| Crystal | Symmetry | Case | Functional | Remark | Transverse wave speed c_T in a polycrystalline solid [km/s] | θ_D from the mean sound velocity [K] |
|---|---|---|---|---|---|---|
| VAu3 | P63/mmc | - | GGA-PBEsol | not the ground state | 1.543 | 204.4 |
| InCdCu2Ag2Sc2 | P-4m2, No. 115 | - | r²SCAN | doubtful | 2.114 | 271.7 |
| Fe2Te3O12 | P21/c | - | GGA-PBEsol | not the ground state | 2.163 | 288.0 |
| Ga2Ag2STe3 | P1, No. 1 | P1 atomic arrangement with 58% mixed pairs | PET-OMAD-S (machine-learned potential) | - | 1.625 | 179.9 |
| Al2ZnSnN4 (aluminum zinc tin nitride) | Pm, No. 6 | same cell size and shape as Sc2ZnSnN4 | GGA-PBEsol | - | 4.071 | 555.0 |
| SnBePAs | Cc, No. 9 | - | r²SCAN | - | 3.317 | 395.9 |
| RbKS (rubidium potassium sulfide) | Pnma, No. 62 | - | r²SCAN | - | 1.942 | 202.0 |
| Sc2FeCo3 | R-3m | - | r²SCAN | - | 2.562 | 357.2 |